Na3Sr3Sb2Bi (space group P-62m), (10-10)-oriented surface, 14.2 Å film / HSEsol+SOC / computed band gap E_g: 0.62 eV
Hf4MoPd (space group P4/mmm), (110)-oriented surface, 9.4 Å film / rMS-RPBEl (remark: doubtful: it includes the strain energy of another functional's geometry) / specific surface energy: 1.79 J m-2
CrFe3Sb4 (space group P-3m1), Bi-on-Sb substitution (next to 3 Cr and 3 Fe), 1 in 16 / r²SCAN (remark: doubtful: the run may have ended in a false, metastable or unconverged electronic or spin state) / D(E) averaged from about 0.4 eV below to about 0.4 eV above E_F: 0.668 states/eV per atom / spin polarisation in the vicinity of the Fermi level: -26.84 % / net spin magnetization integrated over the cell: 42.4 μ_B / highest spin magnetic moment among all atomic sites: 3.442 μ_B
Co4Pt3Mn2 (space group C2/m) / r²SCAN (remark: doubtful: it relaxed to a cell whose proportions differ from the given one's by over 8%) / average volume per atom: 13.4 Å^3/atom